At the r2SCAN+rVV10 level, a bilayer of α-In2Se3-type Ga2Te3 (fourfold side down) on α-In2Se3-type Ga2Te3 (fourfold side up) sliding from AcBbA BaAcB to AcBbA CbBaC stacking (site order: bottom to top, uppercase = anion) (remark: not checked against measurements) shows an unsigned potential step across a free-standing α-In2Se3-type Ga2Te3 layer on this lattice of 0.88 V.